Computed values

GeSiCSn (P3m1), under 15 GPa by r2SCAN → unit-cell parameter a 3.569 Å, lattice parameter c 5.969 Å, density ρ 5.836 g cm⁻³, avg. NN distance r_NN 2.035 Å, min. Si–1NN distance 1.855 Å, longest Si bond length in the first coordination shell 1.855 Å
HfIr2Ga (I4/mmm), under biaxial strain of -0.8% in the (001) plane by PET-OMat-S (machine-learned potential) → softest optical mode frequency at q = 0 (negative if unstable) 115.7 cm-1
CaLaAsS (R3m) by r2SCAN+D3(BJ) → electron band mass 0.34 m_0
La2NiCuGe2 (P-6m2) by PET-OMat-S (machine-learned potential) → softest optical mode frequency at q = 0 (negative if unstable) 61.99 cm-1